DFT results

Calculations on CaZn₂P₂ (P3̄m1, no. 164) ([0001] axis strained by -3%, remaining dimensions unchanged) with HSE06@PBE yield a calculated energy gap of 1.36 eV.
Calculations on rocksalt LiI with SCAN yield a calculated energy gap of 5.00 eV. As measured, it has a band gap of 6.1 eV (rock salt, mostly low-temperature values).
Calculations on InAl₂NAs₂ (I4̄m2, no. 119) (+1% (001) biaxial strain) with r2SCAN meta-GGA yield a calculated energy gap of 0.16 eV.
Calculations on antifluorite Rb₂Se (+1.5% (001) biaxial strain) with HSE06@PBE yield a calculated energy gap of 2.59 eV.
With HSEsol, we obtain for Cu₂InAlO₄ (R3̄m, no. 166) a calculated energy gap of 2.03 eV.
With DFT-LDA, we obtain for ReSTe (F4̄3m, no. 216) (remark: doubtful: the gap is so narrow that the bands may be crossed or inverted) a calculated energy gap of 0.05 eV.
Calculations on LiBeAs (P4/nmm, no. 129) (constrained to the LiBeP lattice) with HSE06@PBE yield a calculated energy gap of 1.63 eV.
Calculations on ScInN₂ (P4/mmm, no. 123) (under 3 GPa) with DFT (PBEsol) yield a calculated energy gap of 0.66 eV.
Calculations on zincblende AlSb (under uniaxial strain of +0.75% in the [111] direction) with HSE06@PBE yield a calculated energy gap of 1.70 eV. In the lab, unstrained AlSb (zincblende, F-43m) shows a band gap of 1.62 eV.
Calculations on B1 SrS (+3% [001]/[110] shear strain) with r2SCANh yield a calculated energy gap of 3.37 eV. Experiment gives unstrained SrS (face-centred cubic, Fm-3m) a band gap of 4.3 eV.
With HSE06@PBE, we obtain for GaB₂P₃ (I4̄m2, no. 119) a calculated energy gap of 1.22 eV.
With HSE06@PBE, we obtain for NaSrSb (P6̄2m, no. 189) a calculated energy gap of 1.67 eV.